Simulation summary

With PBE, we obtain for Sc-site W (W_Sc) in CsCl-type CuSc (1 in 16) an electronic DOS in a window of about ±0.4 eV centered on the Fermi energy of 0.878 states/eV per atom.
Calculations on a two-dimensional (2D) nanosheet of SnGeS3 [#14] (1 layer) with r²SCAN yield an ionization potential (IP) of 5.81 eV.
Calculations on Al2CuNi [#123] with PBEsol yield an electronic DOS in a window of about ±0.4 eV centered on the Fermi energy of 0.232 states/eV per atom.
With RPBE+D3, we obtain for a two-dimensional (2D) nanosheet of 1T-SnSe2 [#164] (4 layers) an ionization potential (IP) of 5.79 eV.
With WC, we obtain for the (100) orthorhombic NiGe surface (7.9 Å film) an electronic DOS in a window of about ±0.2 eV centered on the Fermi energy of 0.548 states/eV per atom.
With PBE+D3(BJ), we obtain for In2SiGeO7 [#74] a hole effective mass mh* harmonically averaged over directions of 4.375 mₑ.
With PBE+D3(BJ), we obtain for a two-dimensional (2D) nanosheet of ZrHf3S4Se4 [#156] (1 layer) a CBM depth below vacuum of 5.06 eV.
With PET-OMat-S (machine-learned potential), we obtain for neutral antisite S on the Pb sublattice (S_Pb) in rock-salt PbS (32-atom cell, S-rich) a ΔEf of 1.69 eV.
Calculations on substitutional Al (Al_C) in BC8 C (1 in 32) with r²SCAN yield a net spin magnetic moment per cell of 1 μB and a largest local spin magnetic moment μ_spin of 0.331 μB.
Calculations on a two-dimensional (2D) nanosheet of Ga2TeSe [#186] (3 layers) with r2SCAN+D3(BJ) (remark: doubtful) yield an average electron effective mass of 0.16 mₑ.
With PBE, we obtain for Al2InSc2N5 [#12] a frequency of the lowest Γ-point optical mode (negative values denote imaginary frequencies) of 134.2 1/cm.
With PET-OMat-S (machine-learned potential), we obtain for a neutral H vacancy in AlSnN2H [P-6m2] (30-atom cell, from the pure elements) a ΔEf of 0.41 eV.